First-principles data

| Compound | Symmetry | Functional | Formation energy [eV per atom] |
|---|---|---|---|
| Nb2AuC | P6_3/mmc | TM | -0.48 |